Simulation summary

W(110) with a single adatom, added W atom (originally bonded to 4 W) carrying 5 CO, 1.77 nm² surface cell
functional: r2SCAN+rVV10
remark: a state may be metastable
Bader partial charge on the tungsten atom: 1.35 e
overall QTAIM (Bader) charge of the ligands: -4.78 e
displacement of the W atom away from the surface: 0.28 Å
shortest bond distance from the W atom to the surface: 2.65 Å
remaining back-bond count of the W atom to the surface: 4

zinc blende ZnS, W atom occupying a Zn lattice site
functional: r²SCAN
net atomic charge of W from Bader analysis, defect charge state +3: 1.78 e
net atomic charge of W from Bader analysis, defect charge state +2: 1.63 e
net atomic charge of W from Bader analysis, defect charge state 0: 1.17 e